{"compound": "CaCdOS", "space_group": "P6₃mc", "method": "r²SCAN", "low-frequency dielectric constant": 10.7}
{"compound": "Sc₂RhAu", "space_group": "P4/mmm", "method": "LDA", "heat of formation [eV per atom]": -0.91}
{"compound": "Ti2WIn", "space_group": "P4/mmm", "method": "vdW-DF3-opt2", "lowest zone-center optical phonon frequency (negative if imaginary) [cm⁻¹]": 119.9}
{"compound": "CuSbAs₂", "space_group": "I4̄2d", "method": "r²SCAN", "cell volume per atom [Å³ per atom]": 24.2}